{"compound": "Ba3FeNb2O9", "space_group": "P-3m1", "method": "r2SCAN meta-GGA", "mean atomic volume [Å3/atom]": 13.7}
{"compound": "tetragonal ZnYBC", "space_group": "P4/nmm", "method": "DFT (PBEsol)", "remark": "without LO-TO splitting", "highest-frequency Γ mode without LO–TO splitting [cm⁻¹]": 1193}
{"compound": "trigonal SnZrHf2Se8", "space_group": "P3m1", "method": "rVV10", "remark": "doubtful: the gap is so narrow that the bands may be inverted", "reciprocal of the direction-averaged inverse hole effective mass [m0]": 0.474}
{"compound": "hexagonal Ni2YGe", "space_group": "P63/mmc", "method": "r2SCAN meta-GGA", "mean atomic volume [Å3/atom]": 16.2}
{"compound": "RbPCl3F", "space_group": "P1", "method": "r2SCAN meta-GGA", "remark": "doubtful", "average electron effective mass [m0]": 1.98}
{"compound": "Pt2Se3Te", "space_group": "P3m1", "system": "at 0.5 GPa", "method": "HSE06+D3(BJ)", "mean atomic volume [Å3/atom]": 19.8}
{"compound": "monoclinic Hg2Cd2SeS3", "space_group": "C2", "method": "MACE-MPA-0+D3(BJ) (machine-learned potential)", "bulk elastic modulus [GPa]": 53}
{"compound": "monoclinic Zn2HgCdS4", "space_group": "Cm", "system": "uniaxial [010] strain of +0.75%", "method": "sX-LDA", "computed energy band gap [eV]": 1.74}
{"compound": "cubic Ni4RhW", "space_group": "F-43m", "method": "DFT (PBEsol)", "density of states within about 0.2 eV of the Fermi energy [states/eV per atom]": 1.037, "G_H [GPa]": 135.3, "VRH-averaged elastic modulus E [GPa]": 350.1, "stiffness matrix element C11 [GPa]": 458.1, "stiffness matrix element C12 [GPa]": 195.2, "stiffness matrix element C44 [GPa]": 137.9}
{"compound": "tetragonal Ni2RhTi", "space_group": "I4/mmm", "method": "DFT (PBEsol)", "mean atomic volume [Å3/atom]": 12.2}
{"compound": "monoclinic Y2SrF8", "space_group": "C2/m", "system": "uniaxial [001] strain of -1.5%", "method": "PET-MAD-S 1.6 (machine-learned potential)", "E_strain [meV/atom]": 1.346, "uniaxial normal stress (compression negative) [GPa]": -2.202}
{"compound": "β-germanium(IV) nitride", "system": "under biaxial strain of -3% in the (10-10) plane, other dimensions fixed", "method": "GW (G₀W₀@r2SCAN)", "computed minimum direct energy gap [eV]": 4.698}
{"compound": "monoclinic Ge6Se5Te", "space_group": "C2/m", "method": "DFT (PBEsol)", "mean atomic volume [Å3/atom]": 22.2}
{"compound": "orthorhombic NiRbH", "space_group": "Cmcm", "method": "r2SCAN+rVV10", "remark": "doubtful: the cells may be in different spin or electronic states, so their differences needn't come from the stated change", "density of states within about 0.2 eV of the Fermi energy [states/eV per atom]": 0.224}
{"compound": "cubic AlFrO2", "space_group": "Fd-3m", "method": "DFT (PBEsol)", "bulk elastic modulus [GPa]": 98}
{"compound": "tetragonal Ga5FeLa", "space_group": "P4/mmm", "method": "r2SCAN meta-GGA", "remark": "not the ground state; doubtful", "mean atomic volume [Å3/atom]": 18.6}
{"compound": "orthorhombic Au8La2SrBa", "space_group": "Immm", "method": "BEEF-vdW", "density of states within about 0.4 eV of the Fermi energy [states/eV per atom]": 0.606}
{"compound": "SrInBi", "space_group": "P3m1", "method": "PET-OMat-S (machine-learned potential)", "remark": "without LO-TO splitting", "highest-frequency Γ mode without LO–TO splitting [cm⁻¹]": 110}
{"compound": "trigonal Au3Mg2Sb", "space_group": "P-3m1", "method": "r2SCAN+SOC", "mean atomic volume [Å3/atom]": 19.3}
{"compound": "In2GaAlP4", "space_group": "P-4m2", "method": "DFT-LDA", "formation energy from the elements [eV atom⁻¹]": -0.35}
{"compound": "L21 Pd2MnGe", "method": "MACE-MPA-0 (machine-learned potential)", "remark": "without LO-TO splitting", "highest-frequency Γ mode without LO–TO splitting [cm⁻¹]": 182}
{"compound": "rhombohedral CaGeIn4Se8", "space_group": "R3m", "method": "AM05", "remark": "doubtful: it includes the strain energy of another functional's geometry", "formation energy from the elements [eV atom⁻¹]": -0.60}
{"compound": "triclinic In2AlYF8", "space_group": "P-1", "method": "r2SCAN meta-GGA", "computed energy band gap [eV]": 2.94}
{"compound": "TiHfO4", "space_group": "I41/a", "method": "HSE06 hybrid DFT", "computed minimum direct energy gap [eV]": 5.185}
{"compound": "monoclinic PbMoO2", "space_group": "C2/m", "method": "HSE12s", "net magnetic moment μ [μB per atom]": 0.00}
{"compound": "trigonal TaSnMnS6", "space_group": "P3m1", "method": "HSE06 hybrid DFT", "remark": "doubtful: it includes the strain energy of another functional's geometry", "formation energy from the elements [eV atom⁻¹]": -0.67}
{"compound": "tetragonal ordered Cd0.6Zn0.4Te", "space_group": "I-4m2", "method": "r2SCAN meta-GGA", "average electron effective mass [m0]": 0.10}
{"compound": "pyrite platinum dinitride", "method": "MACE-MPA-0 (machine-learned potential)", "mean atomic volume [Å3/atom]": 9.8}
{"compound": "tetragonal PdZr2H2", "space_group": "I4/mmm", "method": "HSE06 hybrid DFT", "mean atomic volume [Å3/atom]": 12.9}
{"compound": "Ni2Cu2Al", "space_group": "I4/mmm", "method": "EAM (force field)", "stiffness matrix element C11 [GPa]": 98.90, "stiffness matrix element C12 [GPa]": 109.7, "stiffness matrix element C13 [GPa]": 95.81, "stiffness matrix element C33 [GPa]": 109.8, "stiffness matrix element C44 [GPa]": 71.27}
{"compound": "LaScInN3", "space_group": "Imm2", "method": "HSE06 hybrid DFT", "mean atomic volume [Å3/atom]": 15.0}
{"compound": "tetragonal ZnCdMg2Te4", "space_group": "P-4m2", "method": "r2SCAN meta-GGA", "remark": "doubtful: two programs disagree under PBEsol", "double refraction (n_e − n_o)": -0.020}